crystal; case; theory; remark; ¹⁷O NMR quadrupolar coupling parameter C_Q [MHz]; EFG asymmetry parameter η
a-InGaZnO4 (cooling rate 3 K/ps); "O atom (bonded to 1 In, 1 Ga and 1 Zn; 3.23 Å from the defect) at interstitial H (charge -1; as H on metal; nearest metals In at 1.8 Å, Zn at 1.9 Å, Zn at 2.1 Å, Zn at 2.3 Å and In at 3.2 Å)"; r2SCAN; "such values missed their lab check; a learned potential made the glass; usually not the lowest form at this charge; includes a lasting rearrangement of the glass"; 3.29; 0.11